Calculated properties

Compound	Symmetry	Method	Remark	Enthalpy of mixing ΔH_mix from the C2/m end members Ba3LaO4 and Sr3LaO4 [meV atom⁻¹]
BaSr2LaO4	Cm	AM05	doubtful: it includes the strain energy of another functional's geometry	0.858